First-principles data

* La7Nb3W4O30 (space group P-1): r²SCAN mean atomic volume 13.2 Å³ per atom